A neutral Ag vacancy (site 1 of 3) in Sc6Ag5Bi in Immm (24-atom cell, from the pure elements) was studied in r2SCAN+SOC (remark: doubtful: it includes the strain energy of another functional's geometry), where its defect formation energy equals 1.23 eV.
Within rVV10, neutral N_{i} in IrCu2Al3 in P4/mmm (24 atoms per supercell, pure elements as reference) (remark: doubtful: it includes the strain energy of another functional's geometry) is found to have a defect formation energy of 1.12 eV.
Neutral Ti_{Ge} in TiVGe in I4/mmm (30 atoms per supercell, pure elements as reference) was studied in r2SCAN-L (remark: doubtful: it includes the strain energy of another functional's geometry), where its defect formation energy equals 3.38 eV.
Within SCAN+rVV10, neutral V_{Tl} (6-fold site) in Tl5Te2Br in I4/mcm (32 atoms per supercell, pure elements as reference) (remark: doubtful: it includes the strain energy of another functional's geometry) is found to have a defect formation energy of 1.17 eV.
Neutral W_{Te} in WMo3Se6Te2 in Imm2 (24 atoms per supercell, pure elements as reference) was studied in HSE06 hybrid DFT (remark: doubtful: it includes the strain energy of another functional's geometry), where its defect formation energy equals 5.27 eV.
Within DFT (PBEsol), neutral V_{Te} (site 1 of 2) in Zn4SeTe3 in Pmm2 (32 atoms per supercell, pure elements as reference) is found to have a defect formation energy of 3.04 eV.
Neutral V_{Ge} (site 3 of 6) in SnGe6STe6 in Cm (42 atoms per supercell, pure elements as reference) was studied in HSE06 hybrid DFT (remark: doubtful: it includes the strain energy of another functional's geometry), where its defect formation energy equals 0.70 eV.
Neutral Ga_{In} (site 3 of 3) in In3Ga4AsSb6 in P1 (28 atoms per supercell, pure elements as reference) was studied in WC (remark: doubtful: it includes the strain energy of another functional's geometry), where its defect formation energy equals -0.17 eV.
A neutral O interstitial in In5AlP5As in Cm (36-atom cell, from the pure elements) was studied in SevenNet-l3i5 (machine-learned potential), where its defect formation energy equals -2.13 eV.
Within r2SCAN meta-GGA, neutral Ag_{Sn} (site 5 of 5) in Au4AgCu2Sn5 in P3m1 (36 atoms per supercell, pure elements as reference) (remark: doubtful) is found to have a defect formation energy of 0.44 eV.
Neutral Cu_{i} in IrCuB in Fdd2 (24 atoms per supercell, pure elements as reference) was studied in PET-OMat-S (machine-learned potential), where its defect formation energy equals 1.32 eV.
Within PET-OMat-S (machine-learned potential), neutral Ag_{Ti} (next to 3 Ag, 5 Al, 4 Cu and 4 Ti) in Ti2AgCuAl2 in Amm2 (36 atoms per supercell, pure elements as reference) is found to have a defect formation energy of 0.46 eV.
Within r2SCAN+SOC, neutral V_{Zr} (4-fold site) in Zr6PtGe2 in P31m (27 atoms per supercell, pure elements as reference) (remark: doubtful: it includes the strain energy of another functional's geometry) is found to have a defect formation energy of 2.54 eV.
A neutral Hf interstitial in HfTi2SnS8 in P2/m (24-atom cell, from the pure elements) was studied in r2SCAN+D3(BJ), where its defect formation energy equals -3.17 eV.
A neutral Pt vacancy in Mo9Pt2Ag in P2/m (24-atom cell, from the pure elements) was studied in r2SCAN meta-GGA, where its defect formation energy equals 4.01 eV.
A neutral Al interstitial in CsAlC2O6 in R-3 (40-atom cell, from the pure elements) was studied in DFT-LDA (remark: doubtful: it includes the strain energy of another functional's geometry), where its defect formation energy equals 2.86 eV.